Compound  Space group  Case  Theory  Result
Cr₃C₂  Cmcm  (110) surface, 8.0 Å thick  hybrid DFT (HSE06)  D(E) averaged from about 0.2 eV below to about 0.2 eV above EF 0.510 states/eV per atom
Pd₃Hf₅  P4/mmm  -  r2SCAN+SOC  D(E) averaged from about 0.2 eV below to about 0.2 eV above EF 0.713 states/eV per atom
SrAgAl2Si  Imm2  -  HISS+SOC  D(E) averaged from about 0.2 eV below to about 0.2 eV above EF 0.187 states/eV per atom
Co₅Mn  P4/mmm  (101) surface, 11.9 Å thick  DFT (r2SCAN)  D(E) averaged from about 0.2 eV below to about 0.2 eV above EF 0.805 states/eV per atom; electron spin polarization in an energy window around EF -59.09 %; largest local spin magnetic moment μ_spin 3.470 Bohr magnetons